Mg₂CO₄ in Fd3̄m, #227 by DD-r²SCANH → computed band gap 7.1 eV